Q: What does HSE06-D3(BJ)//r2SCAN+rVV10 give for the etch step (*O)Si(OH)3 + H2O(g) → *OH + Si(OH)4(g) (H2O breaking the last Si-O back bond; once the site has reacted with 2 H2O) on a-SiO2 slab carrying 1.4 free OH per nm² of surface (at the Si that starts bonded to O at 1.62, O at 1.63, O at 1.63 and O at 1.64 Å, whose 1.64 Å bond breaks, 1.45 nm² cell) (remark: r2SCAN+rVV10 missed its lab check on barriers; a higher saddle may lie on the way; one patch of a glass that a learned potential made; one site of one small amorphous model; the barrier may be largely the molecule's release from another site; the surface is metastable, as it has a lower form)?
A: The forward barrier from the adsorbed state is 2.03 eV, the relative TS energy (separated reactants = 0) is 0.78 eV, the reverse barrier from the adsorbed products is 1.07 eV and the overall activation energy (maximum energy rise from any state to any later state, desorption included) is 2.11 eV.